Calculated properties

Compound	Symmetry	System	Theory	Result	experiment
monoclinic C₂Hf₆N₆TiZr	Pm	neutral carbon antisite on the nitrogen site (site 1 of 6), 32-atom host supercell, chemical potentials taken from the elemental phases	DFT (PBE)	formation energy 1.23 eV	-
B20 AlPt	P2₁3	substitutional zinc impurity at the aluminum site, 1 out of 16	DFT (PBEsol)	substitution energy 1.22 eV	-
CdI2-type I₂Mg	-	atomically thin sheet, 3 layers thick	r2SCAN+D3(BJ)	cleavage energy 0.20 J/m2	-
monoclinic O₄SnZr	P2₁/c	-	DFT (PBEsol)	density 6.649 g/cm³; mean distance to the nearest neighbour 2.072 Å; lattice constant a 5.171 Å; lattice constant b 5.141 Å; lattice constant c 5.152 Å; β of the conventional cell 92.53 °	-
orthorhombic AlO₆Pb₂Ta	Pmm2	substitutional fluorine impurity at the oxygen site (site 4 of 5), doped with 16.7% fluorine	DFT (PBE)	calculated widest gap near the Fermi level 1.730 eV; calculated gap between filled and empty levels 0.000 eV	-
PbCdSSe	R3m	neutral Se vacancy, 28-atom cell	HSE06@PBE	calculated widest gap near the Fermi level 0.846 eV; calculated gap between filled and empty levels 0.352 eV	-
NiAs-type CrTe	P6₃/mmc	(112̄0) surface, slab thickness = 4.0 Å	r2SCAN meta-GGA	calculated band gap 0.00 eV	bulk CrTe (B8_1 (NiAs type), P63/mmc): band gap 0 eV (metallic, no gap)
CoNiGeSi	P21/m	(001) surface, 5.9 Å film	optB88-vdW	density of states within about 0.2 eV of the Fermi level 0.671 states/eV per atom	-
D03-ordered AlFe₃	-	(110) surface, slab thickness = 4.1 Å	MEAM (force field)	surface energy 2.08 J/m2	-
GaAlPSb	P3m1	-	PET-OMat-S (machine-learned potential)	shear modulus (Hill average) 28.98 GPa; Young's modulus (Hill average) 74.42 GPa; elastic constant C11 95.68 GPa; elastic constant C12 40.05 GPa; elastic constant C13 30.24 GPa; elastic constant C33 126.1 GPa	-
trigonal Cd₄Mg₂S₃Se₃	P3̄m1	neutral cadmium antisite on the magnesium site, 36-atom host supercell	DFT (PBE)	mean outward shift of the defect site's first shell of neighbours 0.072 Å; largest shift of a host atom 0.077 Å	-
cubic Ca₃CdCl₁₂Rb₄	Im3̄m	-	SevenNet-l3i5+D3(BJ) (machine-learned potential)	volume 30.1 Å³/atom	-